DFT results

Cd3MgO4 [P-43m, no. 215], +0.75% uniaxial strain parallel to [110] by PBEsol -> energy relative to the unstrained cell 0.158 meV/atom, uniaxial stress, positive in tension 0.454 GPa